formula  system  functional  remark  energy change from the stoichiometric interface (relative to O2 at 0 K, uncorrected) [eV per O removed]
short-circuited metal-ferroelectric-metal capacitor with (001)-oriented Pca21 Hf₀.₅Zr₀.₅O₂ and RuAl(110) electrodes  8 cation planes thick, ordered alloy, CsCl-type RuAl strained to fit the film, abrupt single-domain model, polarization counted from cubic fluorite, with 1/2 O removed for each outermost cation at its top interface, polarized away from the top interface  r2SCAN+rVV10  not checked against measurements; includes any change in the interface's reconstruction  3.91